Simulation summary

crystal & symmetry & functional & surface energy γ [J/m2] \\
\hline
monoclinic As1 In3 Se3(10-1) & Cm, No. 8 & r2SCAN+rVV10 & 0.60 \\